First-principles data

[HSE06] PbB2S3F2 (P31m): calculated band gap = 4.08 eV